Simulation summary

Crystal, Symmetry, System, Theory, Result
monoclinic Sn2Be2As3P, "C2, #5", "(0 0 1) slab, outermost layer As, subsurface Sn, from the bulk band edges", r2SCAN meta-GGA, CBM depth below vacuum 3.8 eV
hexagonal Ti3SiN2, "P6_3/mmc, #194", -, r2SCAN meta-GGA, mean atomic volume 11 Å3/atom